Computed values

BSE on r2SCAN run on tetragonal PbZrO4 (space group I4_1/a) finished: X-ray linear dichroism (XLD) at the oxygen K edge = 0.68 Mb, BSE core-exciton binding energy of the first O K-edge peak = 0.6 eV
BSE on r2SCAN run on RbCuO (space group I4/mmm) finished: X-ray linear dichroism (XLD) at the oxygen K edge = 1.75 Mb, BSE core-exciton binding energy of the first O K-edge peak = 0.7 eV